According to PBEsol, Cd$_4$Pd$_2$Ni (I4/mmm, #139) (remark: doubtful: the cell and its end members may not have kept one structure) has an energy relative to the composition-weighted average of Pd$_3$Cd$_4$ and Ni$_3$Cd$_4$ in their Immm forms of 7.866 meV/atom.